Ga4CuRh3 [I4/mmm], (100) surface, 8.0 Å thin film by HSE06 => density of states within about 0.2 eV of the Fermi level 0.244 states/eV per atom
CuPdBaSi [R3m], (11-20) surface, 6.3 Å thin film by r2SCAN => mean distance to the nearest neighbour 2.547 Å, distance between the film's outermost nuclei 5.006 Å, shortest distance between two atoms 2.339 Å
AgPt [P4/nmm] by mBEEF => calculated band gap 0.00 eV
Hg3Zn3SeTe5 [Pm], Cu substituting for Hg (site 3 of 3), 1 in 6 by r2SCAN => substitution energy 0.42 eV
GaAl2N3 [P4/nmm], O substituting for N (next to 5 Al and 1 Ga), 1 in 24 by PBEsol => substitution energy -1.35 eV
RhFeSrAs2 [I-4m2], (100) surface, 4.0 Å thin film by r2SCAN => work function 4.54 eV
AlGa2Ca [Pnma], (001) surface, 16.7 Å thin film by HISS => calculated band gap 0.00 eV
GaZnPdRh [P4mm], (110) surface, 6.4 Å thin film by PBEsol => work function 4.80 eV